Calculated properties

Task: estimate the vdW-DF2 result for Zr4AsN2S (P-6m2).
Answer: N(E) within ~0.2 eV of E$_F$ 0.396 states/eV per atom

Task: estimate the vdW-DF2 result for an aluminum dopant on a tin site (AlSn) in Nb$_5$Sn (C2/m, monoclinic) (site fraction 1/4).
Answer: ΔE$_{sub}$ -0.7 eV

Q: What does HSE06 give for Mn3Ge (R-3m)?
A: The N(E) within ~0.4 eV of E$_F$ is 0.546 states/eV per atom, the spin polarization around the Fermi energy is -59.33 % and the maximum local spin moment is 4.389 μB.
Measurements on Mn3Ge (D0_19, P63/mmc) find an ordered moment of 2.4 μB (for Mn, 77 K, composition Mn3.4Ge).

Task: estimate the WC result for Cl substituting for O in cubic BaFeO3 (Pm-3m) (1 in 24) (remark: doubtful: the result may owe much to the strain of another method's geometry).
Answer: net spin magnetisation per cell 32.05 μB and maximum local spin moment 3.384 μB

Task: estimate the HSE06 result for a (100) slab of ZnTe (P4$_2$/mnm, tetragonal) (slab thickness = 11.1 Å).
Answer: calculated E$_g$ 2.6 eV
As measured, bulk ZnTe (phase not stated) has a band gap of 2.26 eV (300 K, direct; zincblende and wurtzite not distinguished).

Task: estimate the LDA result for Ta4NiPt3Si4 (P-43m) (remark: doubtful: it includes the strain energy of another functional's geometry).
Answer: TaPtSi–TaNiSi mixing energy (F-43m endmembers as reference) -18.01 meV/atom

Q: What does HSE06 give for In substituting for Pd (site 1 of 3) in Ca2Pd4AgSb3 (P-4m2) (25% In)?
A: The N(E) within ~0.4 eV of E$_F$ is 0.251 states/eV per atom.

Task: estimate the r2SCAN+D3(BJ) result for the neutral oxygen interstitial (O$_{i}$) in BiSbSe$_3$ (Pmn2$_1$, orthorhombic) (40 atoms/cell).
Answer: calculated largest gap near E$_F$ 1.071 eV and calculated gap between the highest occupied and lowest unoccupied levels 1.071 eV